Computed values

the C49-TiSi2/N-terminated diamond(110) contact was studied in r2SCAN with HSE06 band edges (remark: this method failed its lab check), where its Schottky barrier Φn equals 2.94 eV and its Schottky barrier Φp equals 2.36 eV. In0.3125Al0.6875As0.3125Sb0.6875/In0.6875Ga0.3125As on Al0.875Ga0.125Sb(001) was studied in HSE06+SOC, where its band offset CBM(In0.6875Ga0.3125As) − CBM(In0.3125Al0.6875As0.3125Sb0.6875) equals -1.250 eV, its band offset VBM(In0.3125Al0.6875As0.3125Sb0.6875) − VBM(In0.6875Ga0.3125As) equals 0.032 eV, its calculated band gap of In0.3125Al0.6875As0.3125Sb0.6875 equals 1.280 eV and its calculated band gap of In0.6875Ga0.3125As equals 0.061 eV.